{"compound": "intermetallic Nb₅V₅Pd₂", "space_group": "Pmmm, #47", "system": "(1,1) superlattice", "method": "WC", "reflectivity at 589 nm [%]": 62.99, "real part of the complex refractive index at 589 nm": 3.071, "imaginary part of the refractive index at 589 nm": 4.077, "real part of the complex refractive index at 193 nm": 0.824, "imaginary part of the refractive index at 193 nm": 2.496}